DFT results

Formula, System, Method, Remark, Atoms-in-molecules (AIM) charge on Al in the ground state [e], "Final-state partial charge on Al from Bader analysis, including the charge of the core hole [e]"
bare amorphous Al2O3, "surface Al atom (bonded to 4 O; 2.4 Å below the adsorbate-free surface's top heavy atom) beside reacted InMe3 (split into C2H6In (on O) and CH3 (on Al)), coverage 0.90 per nm²", r2SCAN on r2SCAN+rVV10 geometries, "one small patch, and a learned potential made the glass; other products may be lower", 2.48, 2.93
bare (111)-oriented aluminum surface, "surface Al atom (bonded to 6 Al, and to F of the adsorbate; 0.4 Å above the adsorbate-free surface's top heavy atom; one of 2 alike) beside reacted XeF2 (split into Xe (with no bond to the surface) and 2 × F (on Al)), coverage 0.91 per nm²", r2SCAN on r2SCAN+rVV10 geometries, other products may be lower, 1.03, -0.14
"AlN(0001), with three F for every four top Al atoms", "surface Al atom (bonded to 3 N, and to S of the adsorbate; 1.7 Å below the adsorbate-free surface's top heavy atom) beside intact adsorbed H2S, coverage 1.00 per nm²", r2SCAN on r2SCAN+rVV10 geometries, the slab has an unscreened polarization field; a bond of the surface opens, 2.37, 2.52